HSE06 run on YZnGa5 (P4/mmm), neutral Y interstitial, 28-atom cell finished: near-Fermi-level density of states (DOS, window half-width ≈ 0.4 eV) = 0.282 states/eV per atom
PBEsol run on MgAgF₄ (P2₁/c, #14), neutral H at an interstitial site (Hᵢ), simulation box of 24 atoms finished: near-Fermi-level density of states (DOS, window half-width ≈ 0.4 eV) = 0.299 states/eV per atom
r²SCAN run on Ba3Sr3Ge2O2 (R-3m) finished: atomic volume = 28.3 Å³ per atom
PET-OMat-S (machine-learned potential) run on FePtPdCu (I4̄m2, #119), substitutional Pb impurity at the Pd site (Pb_Pd), 1 out of 8 finished: substitutional energy = 1.73 eV
r²SCAN+D3(BJ) run on In₄Te₂SeS (R3m, #160), substitutional Si impurity at the In site (Si_In) (site 1 of 4), 1 out of 16 finished: lattice parameter a = 4.133 Å, c lattice constant = 50.83 Å, average nearest-neighbor distance at the 4-coordinate dopant site = 2.630 Å, relative change in volume per atom = -1.211 %
PBEsol run on Cs₄PtO₄ (I4/m, #87) (remark: without LO-TO splitting) finished: maximum zone-center phonon frequency (no LO-TO splitting) = 621 cm^-1
HSEsol run on ScCo₄Sn₂Ge₄(100) surface (I4̄2m, #121), 9.7-Å-thick slab finished: near-Fermi-level density of states (DOS, window half-width ≈ 0.2 eV) = 0.206 states/eV per atom
r²SCAN run on HgAsP, (11-20) film, about 9 Å thick (on the ordered crystal's own axes), with N for the outermost P finished: E_vac − E_CBM = 4.50 eV